DFT results

| formula | space group | functional | formation enthalpy [eV/atom] |
|---|---|---|---|
| ZrCrSb | Pnma | DFT (PBEsol) | -0.33 |